[r2SCAN+rVV10] a-As34Te50Se16 (remark: a learned potential made the glass): density ρ = 5.214 g/cc, E = 17.6 GPa, average coordination number = 2.41, bond length averaged over all bonds = 2.621 angstrom, energy of formation = 0.0845 eV/atom
[r2SCAN+rVV10] a-As5Te80Se15 (remark: a learned potential made the glass): density ρ = 5.549 g/cc, E = 18.6 GPa, average coordination number = 2.25, bond length averaged over all bonds = 2.761 angstrom, energy of formation = 0.112 eV/atom